| crystal | space group | system | theory | interstitial hydrogen's donor level below the conduction-band bottom [eV] | defect's acceptor level, above the valence-band top [eV] | defect's deepest level, from the nearer band edge [eV] |
|---|---|---|---|---|---|---|
| orthorhombic CdBrCl | Pnma | hydrogen at an interstitial site | r²SCAN+rVV10, against HSE06's band edges | 0.76 | 3.03 | 0.76 |